Calculations on interstitial O at the asymmetric 77° grain boundary (9 -5 -4 -3)/(-3 8 -5 -7) in hcp Ru (site ranked 22 of 116 from the most stable by a learned potential, 1.09 solute atoms per nm²) with RPBE (remark: not checked against measurements) yield a segregation energy E_seg, referenced to the lowest-energy site in bulk Ru (negative means segregation is favorable) of -1.54 eV.

Calculations on [Co(C2H3O2)(H2O)5]²⁺(aq) (octahedral, singlet, ligand bound by 1 carboxyl O; ligand, in any protonation state: acetate) with ωB97M-V/SMD//B3LYP-D4 with no outer waters yield a net atomic charge of cobalt from intrinsic atomic orbitals of 1.50 e, an intrinsic atomic orbital charge on the acetate ligand of -0.50 e, a ⟨q_IAO⟩ of the H₂O ligands of 0.20 e and a highest IAO charge on any H atom of 0.455 e.